Calculated properties

1. HfTiO4 in P-421m, (100) surface, 7.0 Å film: DFT (PBE) (remark: doubtful: it includes the strain energy of another functional's geometry) surface formation energy 1.01 J/m²
2. As1 Nb2 P1 in Imm2: DFT (PBEsol) (remark: doubtful) DOS within ~0.2 eV of EF 0.185 states/eV per atom, ⟨vF⟩ 3.056 10⁵ m/s